Computed values

* hexagonal gallium nitride, missing N atom neighboring Mg substituting for Ga, charge +1, spin 1/2, about Cs symmetry, nucleus: Ga with 4 N at 1.93 to 1.98 Å, 3.06 Å from the atom with the most spin, mean of 2 alike, the higher in isotropic coupling's size of 2 such: PBEsol on HSE06 geometries (remark: this charge is never the stable one) ⁶⁹Ga quadrupolar coupling constant CQ 11.8 MHz, site spin magnetisation (Voronoi-cell integration) 0.005 electrons
* β-Si3N4 (0001) with surface densities of 6.0 nm⁻² for NH2 and 6.0 nm⁻² for NH, surface Si atom (bonded to 4 N; 2.9 Å below the surface's top heavy atom; one of 9 alike): r²SCAN+rVV10 min. Si-N bond distance 1.71 Å, longest Si–N bond length 1.74 Å
* Al3Sc (scandium trialuminide), large two-dimensional adatom island on the (111) face, L12 structure, unreconstructed, Wulff shape at 0 K from the A step (close-packed, with a square microfacet), the B step (close-packed, with a triangular microfacet) and the open step along [11-2]: r²SCAN+rVV10 on rescaled PBEsol geometries (remark: this method missed its lab check) island aspect ratio (maximum width/minimum width) 1.15, A-step share of the island perimeter 70 %, total B-step length normalized to the island perimeter 30 %, fraction of the island perimeter made up of open steps along [11-2] 0.0 %
* dehydrated surface of amorphous SiO2 bearing strained, exposed Si centers and 1.4 free OH groups per square nanometer, butanethiol adsorbed, 1.45 nm² cell, gas at 10 Pa: transition-state theory on optB88-vdW//r²SCAN+rVV10 (remark: not checked against measurements; one patch of a glass that a learned potential made; the slab has a lower form) log10 of the equilibrium fractional coverage of the molecular (non-dissociated) precursor state at 250 °C, ignoring its reactions -2.0